First-principles data

Interstitial C in β-Si3N4 (P63/m) (charge +1, spin 1/2, about C1 symmetry, nucleus: Si with 4 N at 1.71 to 1.91 Å, 2.76 Å from the atom with the most spin) was studied in HSE06 (remark: the isotropic part lacks core polarization), where its smallest-magnitude principal value of the ²⁹Si hyperfine tensor equals -51.7 MHz, its ²⁹Si A-tensor principal component of second-largest magnitude equals -52.3 MHz and its largest-magnitude principal component of A(²⁹Si) equals -63.7 MHz.
Zn on Si's site next to interstitial Fe in diamond cubic Si (Fd-3m) (charge 0, spin 2, about Cs symmetry, nucleus: Si with 4 Si at 2.34 to 2.41 Å and 1 Fe at 2.48 Å, 2.48 Å from the atom with the most spin, mean of 2 alike) was studied in HSE06 (remark: the isotropic part lacks core polarization), where its smallest-magnitude principal value of the ²⁹Si hyperfine tensor equals 1.59 MHz, its ²⁹Si A-tensor principal component of second-largest magnitude equals 3.01 MHz and its largest-magnitude principal component of A(²⁹Si) equals 5.16 MHz.
P on Si's site next to interstitial H in zinc-blende SiGe (F-43m) (an ordered alloy, charge +1, spin 1/2, about C3v symmetry, nucleus: Si with 4 Ge at 2.36 to 2.40 Å, 2.36 Å from the atom with the most spin, mean of 3 alike) was studied in HSE06 (remark: this charge is never the stable one; the isotropic part lacks core polarization), where its smallest-magnitude principal value of the ²⁹Si hyperfine tensor equals 8.63 MHz, its ²⁹Si A-tensor principal component of second-largest magnitude equals 10.7 MHz and its largest-magnitude principal component of A(²⁹Si) equals 12.0 MHz.
An interstitial O atom in 4H-SiC (4H polytype, charge -1, spin 1/2, about Cs symmetry, nucleus: Si with 4 C at 1.87 to 1.89 Å, 2.73 Å from the atom with the most spin, mean of 2 alike) was studied in HSE06 (remark: this charge is never the stable one; probably depends on the cell's size; rough, as it's sensitive to the k-mesh; the isotropic part lacks core polarization), where its smallest-magnitude principal value of the ²⁹Si hyperfine tensor equals -16.8 MHz, its ²⁹Si A-tensor principal component of second-largest magnitude equals -16.9 MHz and its largest-magnitude principal component of A(²⁹Si) equals -22.1 MHz.
C on O's site in alpha-quartz SiO2 (P3221) (charge +1, spin 1/2, about C1 symmetry, nucleus: Si with 4 O at 1.59 to 1.64 Å, 4.24 Å from the atom with the most spin) was studied in HSE06 (remark: this charge is never the stable one; the isotropic part lacks core polarization), where its smallest-magnitude principal value of the ²⁹Si hyperfine tensor equals -8.11 MHz, its ²⁹Si A-tensor principal component of second-largest magnitude equals -8.13 MHz and its largest-magnitude principal component of A(²⁹Si) equals -10.6 MHz.
Within HSE06, Si replacing Al in alpha-Al2O3 (charge 0, spin 1/2, about C3 symmetry, nucleus: Si with 3 O at 1.73 Å, part of the defect and with the most spin) (remark: this charge is never the stable one; the isotropic part lacks core polarization) is found to have a smallest-magnitude principal value of the ²⁹Si hyperfine tensor of -2581 MHz, a ²⁹Si A-tensor principal component of second-largest magnitude of -2581 MHz and a largest-magnitude principal component of A(²⁹Si) of -2716 MHz.